{"compound": "Ti at the Ir Σ11 (113) symmetric tilt GB with [1-10] tilt axis (fcc)", "system": "most stable site, one solute atom per 0.86 nm²", "method": "r2SCAN meta-GGA", "nearest Ir neighbour distance from the Ti solute [angstrom]": 2.64, "q_Bader of the Ti solute [e]": 1.61, "Voronoi volume of the Ti solute [Å^3]": 14.1}